DFT (r2SCAN) run on tetragonal Zn₂YCa₂ in No. 127 finished: DOS at the Fermi level = 0.77 per eV per atom